Calculated properties

DFT (LDA) gives In substituting for Al in B2 NiAl [Pm-3m] (1 in 16) an electronic density of states near the Fermi level (within about 0.4 eV) of 0.402 states/eV per atom.
DFT-r2SCAN predicts that a neutral W vacancy (VW) (site 2 of 2) in WN [P6₃/mmc] (32-atom cell) has an electronic density of states near the Fermi level (within about 0.4 eV) of 0.296 states/eV per atom.
rVV10 gives α-Ta an electronic density of states near the Fermi level (within about 0.4 eV) of 1.239 states/eV per atom.
DFT-PBEsol gives a W-for-Hf substitution (WHf) in HfSrSb₄ [Aem2] (1 in 4) an electronic density of states near the Fermi level (within about 0.4 eV) of 0.569 states/eV per atom.